## hexagonal NaAu₃Si₂ [P6/mmm, #191]
DFT (PBE) results
ΔE_f: -0.07 eV per atom

## monoclinic MnO(SeO₄) [C2/c, #15]
r2SCAN+U results
ΔE_f: -1.06 eV per atom

## tetragonal V₄Se₄S₅I₄ [P4/nmm, #129]
r2SCAN+rVV10 results
ΔE_f: -0.72 eV per atom

## tetragonal Co₃Pt₄Cu [I4/mmm, #139]
r2SCAN meta-GGA results
ΔE_f: -0.13 eV per atom

## tetragonal Ce₁₀Co₂Si₅ [I422, #97]
r2SCAN meta-GGA results
ΔE_f: -0.47 eV per atom

## rhombohedral Zn₃FeScO₆ [R3m, #160]
r2SCAN+U results
ΔE_f: -2.20 eV per atom

## orthorhombic BeCO₃ [C222₁, #20]
r2SCAN meta-GGA results
ΔE_f: -1.95 eV per atom
lab value: BeCO3 (phase not stated): formation enthalpy = -1024 kJ/mol

## monoclinic NaNiMnO₄ [P2₁/m, #11]
r2SCAN meta-GGA results
ΔE_f: -1.73 eV per atom